First-principles data

r2SCAN+rVV10 predicts that a Te-for-S substitution in lithium ytterbium sulfide (LiYbS2) (R-3m) (1 out of 14) has a density of states within about 0.4 eV of the Fermi level of 2.793 states/eV per atom. r2SCAN gives Sn substituting for Sb (site 1 of 2) in Ca8BiSb5 (I-4) (1 in 10) a density of states within about 0.4 eV of the Fermi level of 0.498 states/eV per atom. PBEsol predicts that GdAl2Si2 (P-3m1) has a density of states within about 0.4 eV of the Fermi level of 0.694 states/eV per atom, a spin polarisation near the Fermi level of -54.07 % and a largest spin moment on one atom of 6.962 μB. HSE06 predicts that Mo3W2Nb4 (P-3m1) (remark: doubtful: the average over energy may be far from the value at the Fermi level itself, and can even change the other way) has a density of states within about 0.4 eV of the Fermi level of 0.477 states/eV per atom. r2SCAN predicts that Ni2Ta5Ti (P-4m2) has a density of states within about 0.4 eV of the Fermi level of 0.730 states/eV per atom, a shear modulus (Hill average) of 102.1 GPa, a Young's modulus (Hill average) of 262.4 GPa, an elastic constant C11 of 413.2 GPa, an elastic constant C12 of 102.0 GPa and an elastic constant C13 of 104.3 GPa. PBEsol predicts that CuMg2Ca2Se5 (Imm2) has a density of states within about 0.4 eV of the Fermi level of 0.392 states/eV per atom. HSE06 predicts that a neutral W-on-Te antisite (site 6 of 7) in WV3SeTe7 (R3m) (36-atom cell) (remark: doubtful: the cells may be in different spin or electronic states, so their differences needn't come from the stated change) has a density of states within about 0.4 eV of the Fermi level of 0.137 states/eV per atom, a spin polarisation near the Fermi level of 6.57 %, a net spin moment of the cell of 7.803 μB and a largest spin moment on one atom of 1.543 μB. r2SCAN predicts that a Cu-for-Co substitution (site 1 of 3) in Co3FeB4 (Pm) (1 out of 12) has a density of states within about 0.4 eV of the Fermi level of 0.369 states/eV per atom, a spin polarisation near the Fermi level of -15.37 %, a net spin moment of the cell of 3.641 μB and a largest spin moment on one atom of 1.623 μB. PBEsol gives a neutral Ti vacancy (site 2 of 4) in CrTi8WC10 (C2/m) (40 atoms per supercell) (remark: doubtful) a density of states within about 0.4 eV of the Fermi level of 0.335 states/eV per atom, a net spin moment of the cell of 0.066 μB and a largest spin moment on one atom of 1.087 μB. HSE06 predicts that a Pb-for-Ti substitution in Ti6O (C2/m) (1 out of 24) has a density of states within about 0.4 eV of the Fermi level of 0.597 states/eV per atom. r2SCAN predicts that a Rh-for-In substitution in CsCl-type InPd (12.5% Rh substitution) has a density of states within about 0.4 eV of the Fermi level of 0.380 states/eV per atom. PBEsol predicts that a C-for-B substitution in Rh9La3B2Ge (P-3m1) (25% C substitution) has a density of states within about 0.4 eV of the Fermi level of 0.506 states/eV per atom.